Task: estimate the r2SCAN result for an O atom (bonded to 1 Ga and 2 Zn; 3.69 Å from the defect) at an O vacancy (charge 0; the missing O was bonded to 2 Ga and 2 Zn; nearest metals Ga at 1.2 Å, Zn at 1.8 Å, Zn at 1.9 Å, Ga at 2.6 Å and Ga at 2.9 Å) in low-density a-InGaZnO4 (ρ = 5.53 g/cm³) (remark: not checked against measurements; a learned potential made the glass; with the core hole its sign may differ).
Answer: initial-state O 1s binding-energy shift (relative to its element's mean in the defect-free film) 0.09 eV and initial-state O 1s binding-energy shift (relative to the same atom without the defect) 0.01 eV

Q: What does transition-state theory on r2SCAN+rVV10 give for the reaction O-H* + Ru(EtCp)2 → O-Ru(EtCp)* + EtCpH (Ru(EtCp)2 = bis(ethylcyclopentadienyl)ruthenium) at a full inhibitor layer of butylphosphonic acid (bound by BuPO3H2 + OH* → PC4H10O3* + H2O; 5.4 per nm²) on amorphous Al2O3 with 7.2×10¹⁴ OH/cm² (surface cell area 1.11 nm², p = 10 Pa) (remark: not checked against measurements; from a constrained structure, not a true saddle; one patch of a glass that a learned potential made; the reference layer relaxed to a lower form; the slab has a lower form; with estimated vibrations)?
A: The log10 of the prefactor of the reaction from the adsorbed state in s⁻¹ (250 °C) is 11.9 and the log10 of the rate constant of the reaction from the adsorbed state in s⁻¹ (250 °C) is -106.2.

Task: estimate the LAK result for LaPdPb (P-62m) (r2SCAN structure).
Answer: product ρλ of resistivity and mean free path (constant mean free path, along a) 60.9 ×10⁻¹⁶ Ω m², product ρλ of resistivity and mean free path (constant mean free path, along c) 25.0 ×10⁻¹⁶ Ω m² and product ρλ of resistivity and mean free path (constant mean free path, from the conductivity's mean over directions) 41.2 ×10⁻¹⁶ Ω m²

Q: What does r2SCAN on r2SCAN+rVV10 geometries give for a surface O atom (bonded to H and Si, and to Hf of the adsorbate; level with the adsorbate-free surface's top heavy atom) beside the adsorbed product of the step O-HfBr3* + NH3 → O-HfBr2(NH2)* + HBr (earlier: HfBr4 binds at O-H and loses Br as HBr) on hydroxylated α-cristobalite SiO2(101) (single silanols, 4.9 OH/nm²) (adsorbed at a surface density of 0.61 × 10¹⁴ per cm²) (remark: the product may have lower forms)?
A: The Bader charge of O (ground state) is -1.46 e and the Bader charge of O (with the core hole, counting its charge) is -1.05 e.

Task: estimate the r2SCAN result for an O atom (bonded to 4 In; 3.29 Å from the defect) at an O vacancy (charge 0; the missing O was bonded to 3 In and 1 Ga; nearest metals Ga at 1.5 Å, In at 1.8 Å, In at 2.3 Å, In at 2.8 Å and In at 3.8 Å) in amorphous indium gallium zinc oxide with an atomic ratio of In:Ga:Zn = 4:1:1 (remark: not checked against measurements; a learned potential made the glass; with the core hole its sign may differ).
Answer: initial-state O 1s binding-energy shift (relative to its element's mean in the defect-free film) 0.03 eV and initial-state O 1s binding-energy shift (relative to the same atom without the defect) -0.01 eV

Q: What does CCSD(T)//ωB97X-D3(BJ) give for the gas-phase dissociative electron attachment e⁻ + RhOI2 → RhOI⁻ + I (remark: not checked against measurements; some of this molecule's thresholds have a large triples correction)?
A: The thermochemical threshold energy at 0 K is -0.90 eV.

Q: What does RPBE//rev-vdW-DF2 give for the reaction AlI3* + RhCl3* → AlClI3* + RhCl2* on Al/Rh-terminated RhAl(110) (remark: this method puts whole depositions too far uphill)?
A: The reaction energy (each species adsorbed separately) is -0.79 eV.

Task: estimate the LDA result for rutile TiO2 with 1 La for Ti and 1 Cl for O in 8 formula units (lowest arrangement found, stress-free, space group Imm2, the ideal rutile cell's axes a ≤ b, single domain at 0 K and fixed strain) (remark: the same calculation in r2SCAN+rVV10 missed its lab check; a very soft mode makes the permittivity uncertain along one axis; the cell is polar, so this may be a frozen ferroelectric's response; undoped rutile TiO2 comes out much too soft).
Answer: mean static permittivity 48.2, static permittivity along a 53.7, static permittivity along b 53.7 and static permittivity along c 37.3

Q: What does ωB97M-V//r2SCAN+rVV10 give for the reaction H(g) + Cl* → HCl(g) (abstraction by a radical) at a surface C atom at a step's edge on otherwise H-covered 4H-SiC(0001) with bilayer steps (a neighbouring C bears H, 2.62 nm² cell) (remark: r2SCAN+rVV10 missed its lab check on barriers)?
A: The activation barrier (from the adsorbed state) is 0.14 eV, the transition-state energy (relative to the separated reactants) is 0.20 eV, the reverse barrier (from the adsorbed products) is 1.64 eV and the overall barrier (largest rise from any state to a later one, desorption included) is 0.20 eV.

Task: estimate the rev-vdW-DF2//r2SCAN+rVV10 result for tetrakis(dimethylamido)hafnium adsorbed on a full inhibitor layer of trimethoxy(propyl)silane (bound by Si(nPr)(OMe)3 + H* → SiC5H13O2* + CH4O; 2.5 per nm²) on amorphous HfO2 with 6.7×10¹⁴ OH/cm² (A = 1.19 nm² per cell) (remark: not checked against measurements; one patch of a glass that a learned potential made).
Answer: molecular adsorption energy (negative if bound) -0.58 eV

Q: What does r2SCAN with half a core hole give for an O atom (of a hydroxyl; neighbours Ga at 1.99 Å (which has 5 O), Zn at 2.01 Å (4 O), Zn at 2.18 Å (5 O); H at 0.979 Å; 0.98 Å from the defect) at interstitial H (charge +1; as a hydroxyl; nearest metals Zn at 2.4 Å, Ga at 2.5 Å, Zn at 2.7 Å, Zn at 2.7 Å and Zn at 2.7 Å) in amorphous In-Ga-Zn oxide (In:Ga:Zn = 1:1:4) (1 eV broadening, energy scale calibrated to ZnO's measured peak) (remark: not checked against measurements; a learned potential made the glass; includes a lasting rearrangement of the glass)?
A: The peak cross-section of the O K-edge absorption (1st of 2 peaks) is 0.91 Mb and the peak cross-section of the O K-edge absorption (2nd of 2 peaks) is 1.29 Mb.

Task: estimate the optB88-vdW//rev-vdW-DF2 result for the reaction Ti(CH3)2Cp2* → Ti(CH3)Cp2* + CH3* on Si-terminated C54-TiSi2(111) precovered with 8.8 Si per nm² (1.82 nm² cell) (remark: the same calculation in rev-vdW-DF2 missed its lab check on clean surfaces' barriers; a pose with a barely broken bond is lower; an adsorbed state may be short-lived; the search may have missed a lower arrangement of the layer).
Answer: activation barrier from the adsorbed reactant 0.06 eV

Task: estimate the r2SCAN result for a pair made of a fluorine-for-oxygen substitution and a fluorine-for-oxygen substitution in C-type Y2O3 (lowest-energy configuration for each charge state) (remark: not checked against measurements).
Answer: lowest principal value of the elastic dipole (positive if it expands the crystal) (charge 0) 3.5 eV, middle principal value of the elastic dipole (positive if it expands the crystal) (charge 0) 5.1 eV and highest principal value of the elastic dipole (positive if it expands the crystal) (charge 0) 6.0 eV

Q: What does collision-limit rate theory on ωB97M-V//ωB97X-D3(BJ) give for the insertion HfCl4(g) + SiCl2(g) → Hf(SiCl3)Cl3(g) (remark: this method missed its lab check on rates; no saddle was found, and the real rate may be far lower; may be far slower at low pressure; the bond is only partly broken in the product)?
A: The log10 of an upper bound on the reaction probability per collision (100 °C, high-pressure limit) is -0.8, the log10 of an upper bound on the reaction probability per collision (200 °C, high-pressure limit) is -1.6, the log10 of an upper bound on the reaction probability per collision (300 °C, high-pressure limit) is -2.2 and the log10 of an upper bound on the reaction probability per collision (400 °C, high-pressure limit) is -2.5.

Q: What does r2SCAN on rescaled PBEsol geometries give for cleavage through a sheet of Sb on Fe sites in the (110) plane of Fe (Im-3m) (Γ_Sb = 4.55 nm⁻² (1 per 4 primitive 2D cells), cell charge q = 0, cleaved between atomic planes spaced by 1.97 Å) (remark: not checked against measurements)?
A: The relaxed work of separation (both faces together) is 3.50 J/m².

Task: estimate the rev-vdW-DF2 result for the net reaction MoCl4(gas) + 2 HCHO(gas) → Mo(solid) + 2 CO(gas) + 4 HCl(gas) (remark: this method missed its lab check, putting depositions too far uphill).
Answer: electronic reaction energy 1.30 eV, reaction free energy with each gas at 1 bar (200 °C) -0.81 eV, reaction free energy with each gas at 1 bar (300 °C) -1.18 eV and reaction free energy with each gas at 1 bar (400 °C) -1.55 eV